Calculated properties

(101)-oriented alpha-cristobalite SiO2 with 4.9 Q3 Si-OH surface sites per nm², band of the bend of OH bonded to Si (one mode per cell) at the reacting site before the step Mg-O-H* + Hf(NMe2)4 → Mg-O-Hf(NMe2)3* + HNMe2 (earlier: MgCp2 binds at O-H and loses Cp as CpH, then H2O replaces the grafted group's Cp with OH, releasing CpH), 1.6 nm² per periodic cell | r²SCAN+rVV10 (remark: such values missed their lab check in r2SCAN+rVV10; other bonds also changed, which the equation doesn't show) | harmonic wavenumber 1049 cm-1